Computed values

## TaSiP (P4/nmm)
PBEsol results
formation energy: -0.72 eV per atom

## Sc2ZrN2 (R-3m)
PBEsol results
formation energy: -1.66 eV per atom

## Pb₄CaTe₅ (I4/mmm)
r2SCAN results
formation energy: -0.79 eV per atom

## Ca₂PtAu (Amm2)
RPA@r²SCAN results
formation energy: -0.82 eV per atom

## ScGaAl₂N₄ (P3m1)
PBEsol results
formation energy: -1.28 eV per atom

## CaYS2 (P63/mmc)
PBEsol results
formation energy: -2.13 eV per atom

## ZrTaSn₂S₈ (C2/m)
HSE06 results
formation energy: -0.87 eV per atom

## MgLaPd₂Ga (I4̄m2)
r2SCAN results
formation energy: -0.75 eV per atom

## Rb2Ca2H4ClF (I4/mmm)
PBEsol results
formation energy: -1.22 eV per atom

## MgBi₂S₆ (C2/m)
MS0 results
remark: doubtful: it includes the strain energy of another functional's geometry
formation energy: -0.38 eV per atom

## Na₂ScO₆Cl (R3̄)
RPA@r²SCAN results
formation energy: -1.11 eV per atom

## Ti₄Se₅ (I4/m)
LDA results
formation energy: -1.17 eV per atom

## HfTiSi₄ (C2/m)
PET-OMAD-S (machine-learned potential) results
formation energy: -0.45 eV per atom

## Sc₃HfAl₂Rh₆ (Immm)
PBEsol results
formation energy: -1.02 eV per atom

## RbCsK3F5 (Cm)
HSE06 results
formation energy: -2.74 eV per atom

## ScSbS (P4/nmm)
PBEsol results
formation energy: -1.29 eV per atom